{"compound": "Ti5Co6Ni", "space_group": "Immm", "system": "+1.5% shear strain between [010] and [100]", "method": "OFR2", "DOS near EF (about ±0.4 eV) [states/eV per atom]": 0.786}
{"compound": "NiRb3O2", "space_group": "P42/mnm", "system": "ferromagnetic order", "method": "DFT (PBEsol)", "DOS near EF (about ±0.4 eV) [states/eV per atom]": 0.469, "spin polarization around the Fermi energy [%]": -98.28, "maximum local spin moment [μ_B]": 0.778}
{"compound": "Mg2Si", "space_group": "Pnma", "method": "DFT (r2SCAN)", "DOS near EF (about ±0.4 eV) [states/eV per atom]": 0.161}
{"compound": "C10H6Br2AgI4N2", "space_group": "P-1", "system": "under an applied pressure of 2 GPa", "method": "DFT-LDA", "remark": "doubtful: the average over energy may be far from the value at the Fermi level itself, and can even change the other way", "DOS near EF (about ±0.4 eV) [states/eV per atom]": 0.120}
{"compound": "MoWFe2S8", "space_group": "Imm2", "method": "DFT-LDA", "DOS near EF (about ±0.4 eV) [states/eV per atom]": 0.366, "spin polarization around the Fermi energy [%]": -11.45, "maximum local spin moment [μ_B]": 1.200}
{"compound": "Mg4BC", "space_group": "P3m1", "method": "hybrid DFT (HSE06)", "DOS near EF (about ±0.4 eV) [states/eV per atom]": 0.249}
{"compound": "IrY4Te3", "space_group": "Cmmm", "system": "P2/m-type ordering", "method": "optB88-vdW", "remark": "doubtful: a label or description may not fit the structure that was computed", "DOS near EF (about ±0.4 eV) [states/eV per atom]": 0.644, "energy relative to the Cmmm ordering [meV atom⁻¹]": 0.000}
{"compound": "SiPdGe", "space_group": "Pnma", "method": "DFT (r2SCAN)", "DOS near EF (about ±0.4 eV) [states/eV per atom]": 0.258}
{"compound": "Cu2Au8Mn", "space_group": "C2/m", "system": "+1.5% biaxial (100) strain at constant perpendicular cell length", "method": "DFT (r2SCAN)", "DOS near EF (about ±0.4 eV) [states/eV per atom]": 0.296, "spin polarization around the Fermi energy [%]": -3.51, "maximum local spin moment [μ_B]": 4.412, "strain-induced change in total energy [meV atom⁻¹]": 6.884, "mean in-plane stress (negative in compression) [GPa]": 4.290}
{"compound": "Ti2Hf3Se9Te", "space_group": "P3m1", "system": "ε = -4.5% along [11-20], all other strain components zero", "method": "r2SCAN+D3(BJ)", "remark": "doubtful: the average over energy may be far from the value at the Fermi level itself, and can even change the other way", "DOS near EF (about ±0.4 eV) [states/eV per atom]": 0.203}
{"compound": "Ru7Ir5", "space_group": "P3m1", "method": "DFT (PBEsol)", "DOS near EF (about ±0.4 eV) [states/eV per atom]": 0.856}
{"compound": "PtAgB", "space_group": "P-3m1", "system": "ε = -3% along [11-20], all other strain components zero", "method": "DFT-LDA", "remark": "doubtful: the cells may differ in a second way, such as a distortion that only some of them made, so their differences needn't come from the stated change", "DOS near EF (about ±0.4 eV) [states/eV per atom]": 0.369}
{"compound": "Ga6As3Sb2Bi", "space_group": "C2/m", "system": "in the Sc6As3Sb2Bi lattice", "method": "BEEF-vdW", "DOS near EF (about ±0.4 eV) [states/eV per atom]": 0.509}
{"compound": "Sn3La6O2", "space_group": "I4/mmm", "system": "+2.4% biaxial (001) strain at constant perpendicular cell length", "method": "DFT (r2SCAN)", "DOS near EF (about ±0.4 eV) [states/eV per atom]": 0.509, "strain-induced change in total energy [meV atom⁻¹]": 14.02, "mean in-plane stress (negative in compression) [GPa]": 3.090}
{"compound": "ZnAg2Au3", "space_group": "Cmmm", "system": "uniaxial strain ∥ [100]: -1%", "method": "DFT (r2SCAN)", "DOS near EF (about ±0.4 eV) [states/eV per atom]": 0.261, "strain-induced change in total energy [meV atom⁻¹]": 0.119, "σ (uniaxial, tension positive) [GPa]": -0.206}
{"compound": "In2Ga2B2AsSb5", "space_group": "Pmm2", "system": "under an applied pressure of 3 GPa", "method": "MS-PBEl", "DOS near EF (about ±0.4 eV) [states/eV per atom]": 0.049}